DFT results

r2SCAN gives cubic V₆Mg₄N₁₂Te (I-43m) a volume of 15.5 Å³ per atom. r2SCANh gives Ga3GeSbSiSe3 (P21) a volume of 25.1 Å³ per atom. r2SCAN gives monoclinic niobium ditelluride (C2/m) a volume of 27.5 Å³ per atom. HSE06 gives rhombohedral Pb₃Sb₄O₉ (R3) a volume of 22.0 Å³ per atom. r2SCAN predicts that tetragonal ZnHgS₂ (I-42d) has a volume of 22.5 Å³ per atom. r2SCAN gives trigonal ThSiH₂ (P3m1) a volume of 14.9 Å³ per atom. HSE06+D3 predicts that AuSiAs (R3m) has a volume of 21.7 Å³ per atom. HSE06 gives triclinic Nb₂Ti₃Cu₂O₁₂ (P-1) a volume of 12.3 Å³ per atom. r2SCAN predicts that trigonal ScMo₂C₂H (P-3m1) has a volume of 10.3 Å³ per atom. r2SCAN gives TaV2C3 (P-3m1) a volume of 9.7 Å³ per atom. r2SCAN+rVV10 gives trigonal PdRb₆Cs₂ (P-3m1) a volume of 80.1 Å³ per atom. r2SCAN+U predicts that monoclinic VB₂O₄ (C2/c) has a volume of 8.0 Å³ per atom. r2SCAN gives orthorhombic SnPtRuZrHfTe (Pmm2) a volume of 21.2 Å³ per atom. r2SCAN gives CaIrAl4As2 (R-3m) a volume of 20.1 Å³ per atom. r2SCAN predicts that cubic Be₄SeO₇ (F-43m) has a volume of 8.4 Å³ per atom. r2SCAN gives monoclinic Pt₃Zn₂O₈ (C2/m) a volume of 11.6 Å³ per atom.